First-principles data

[ωB97M-V with measured sublimation enthalpies] reaction Ni(EtCp)2(g) + 14 NH3(g) → Ni(s) + 14 HCN(g) + 23 H2(g) (remark: this method missed its lab check): ΔH(298 K) of reaction = 25.42 eV
[CCSD(T) with measured sublimation enthalpies and rev-vdW-DF2's formation energy of the solid] reaction W(CH3)6(g) + 4 SiH3Cl(g) → WSi2(s) + 2 SiCl2(g) + 6 H2(g) + 6 CH3(g): ΔH(298 K) of reaction = 7.67 eV
[CCSD(T) with measured sublimation enthalpies] reaction 1/4 [Al(CH3)2Cl]2(g) + 1/4 [CuCl]4(g) → Cu(s) + 1/2 AlCl3(g) + CH3(g): ΔH(298 K) of reaction = 1.28 eV
[ωB97M(2) with measured sublimation enthalpies] WCl6(g) + 3 H2O(g) -> W(s) + 3/2 O2(g) + 6 HCl(g) (remark: the same calculation in ωB97M-V missed its lab check): ΔH(298 K) of reaction = 7.64 eV